amorphous HfO₂ with 6.7×10¹⁴ OH/cm², (cyclopentadienyl)trimethoxohafnium adsorbed on a full inhibitor layer of acetic acid (bound by AcOH + OH* → C2H3O2* + H2O; 6.7 per nm²), less one molecule per cell,, surface cell area 1.19 nm², p = 10 Pa; transition-state theory on rev-vdW-DF2//r2SCAN+rVV10 (remark: not checked against measurements; one patch of a glass that a learned potential made; with estimated vibrations); log10 of the equilibrium fractional coverage by the intact molecule, ignoring reactions (250 °C): -9.2
clean TiN(100), RuO4 adsorbed on a full inhibitor layer of methanesulfonic acid (bound by MeSO3H → CH3SO3* + ½ H2; 5.6 per nm²), less one molecule per cell,, surface cell area 1.78 nm², p = 10 Pa; transition-state theory on r2SCAN+rVV10 (remark: not checked against measurements; with estimated vibrations); log10 of the equilibrium fractional coverage by the intact molecule, ignoring reactions (250 °C): 0.0
clean Cu(111) surface, dicobalt hexacarbonyl tert-butylacetylene adsorbed on a full inhibitor layer of aniline (bound by aniline → C6H6N* + ½ H2; 5.4 per nm²), surface cell area 1.48 nm², p = 10 Pa; transition-state theory on rev-vdW-DF2//r2SCAN+rVV10 (remark: not checked against measurements; with estimated vibrations); log10 of the equilibrium fractional coverage by the intact molecule, ignoring reactions (250 °C): -10.2
clean W(110) surface, H2O adsorbed on a full inhibitor layer of HCOOH (bound by HCOOH → CHO2* + ½ H2; 7.4 per nm²), surface cell area 1.48 nm², p = 10 Pa; transition-state theory on rev-vdW-DF2//r2SCAN+rVV10 (remark: r2SCAN+rVV10 missed its lab check on layers' densities and losses); log10 of the equilibrium fractional coverage by the intact molecule, ignoring reactions (250 °C): -6.8
clean Ru(0001) surface, tricarbonyl(trimethylenemethane)ruthenium adsorbed on a full inhibitor layer of (dimethylamino)dimethyl(octyl)silane (bound by SiMe2(nOct)(NMe2) → SiC12H28N* + ½ H2; 1.9 per nm²), surface cell area 1.57 nm², p = 10 Pa; transition-state theory on r2SCAN+rVV10 (remark: not checked against measurements; it binds more strongly between the inhibitors; with estimated vibrations); log10 of the equilibrium fractional coverage by the intact molecule, ignoring reactions (250 °C): -4.8
Ge(100) (2×1) reconstructed surface with every dimer atom capped by one H, tetrakis(dimethylamido)hafnium adsorbed, surface cell area 1.28 nm², p = 10 Pa; transition-state theory on optB88-vdW//r2SCAN+rVV10 (remark: not checked against measurements); log10 of the equilibrium fractional coverage by the intact molecule, ignoring reactions (250 °C): -7.7
amorphous Al₂O₃ with 7.2×10¹⁴ OH/cm², H2 adsorbed on a full inhibitor layer of butyl(dimethylamino)dimethylsilane (bound by SiMe2(nBu)(NMe2) + H* → SiC6H15* + C2H7N; 2.7 per nm²), surface cell area 1.11 nm², p = 10 Pa; transition-state theory on r2SCAN+rVV10 (remark: this method missed its lab check on layers' densities and losses; one patch of a glass that a learned potential made; the slab has a lower form); log10 of the equilibrium fractional coverage by the intact molecule, ignoring reactions (250 °C): -9.1
Si(100)-(2×1), with one OH and one H on each dimer, and every OH on the same side of the row, RuO4 adsorbed, 1.18 nm² cell, gas at 10 Pa; transition-state theory on HSE06-D3(BJ)//r2SCAN+rVV10 (remark: not checked against measurements; a lower, reacted state exists; an electron probably moves on adsorption); log10 of the equilibrium fractional coverage by the intact molecule, ignoring reactions (250 °C): -4.0